Calculated properties

When a Fe substitutional on Sn (Fe(Sn)) in rutile SnO2 (q = -1, 5 unpaired spins) is calculated with r2SCAN, the interatomic separation r(Fe-O) for the 4 O atoms closest to Fe is 2.04 Å, the Fe–O bond-stretching force constant (4 nearest O neighbours) is 2.4 eV/Å², the Fe–O distance (5th to 6th nearest O atoms) is 2.04 Å and the Fe–O stretching force constant for the 5th to 6th nearest O atoms is 2.0 eV/Å².